Formula & Space group & System & Method & Result & lab value \\
\hline
V2GaC MAX phase & - & - & DFT (r2SCAN) & mass per unit volume 6.48 g/cm³; energy relative to competing phases -58 meV atom⁻¹; energy of cohesion 5.54 eV atom⁻¹; density of states at the Fermi level 0.58 per eV per atom & density 6.39 g/cm³ (theoretical density from lattice parameters) \\
Cu2 O2 Sr1 & I41/amd, tetragonal & - & r2SCANh & total magnetic moment per atom 0.00 Bohr magnetons per atom & - \\
TiSnAs2 & P-3m1 & no spin & r2SCAN+rVV10 & enthalpy of formation -0.47 eV atom⁻¹ & - \\
Ag1 Cu2 P2 & P1, triclinic & - & r2SCAN+rVV10 & enthalpy of formation -0.05 eV atom⁻¹ & - \\
B2 Mn1 W2 & Cmmm, orthorhombic & (111) surface plane & DFT (r2SCAN) & vacuum work function 4.80 eV & - \\
Ca1 Ir2 O5 & Pnnm, orthorhombic & - & DFT (r2SCAN) & mass per unit volume 9.16 g/cm³; energy relative to competing phases 42 meV atom⁻¹; energy of cohesion 5.32 eV atom⁻¹; density of states at the Fermi level 0.32 per eV per atom & - \\
GaTiN2 & R-3m & - & DFT (r2SCAN) & enthalpy of formation -0.90 eV atom⁻¹ & - \\
Cs5BiH2 & Cmmm & - & hybrid DFT (HSE06) & theoretical direct gap E_g^dir 0.99 eV & - \\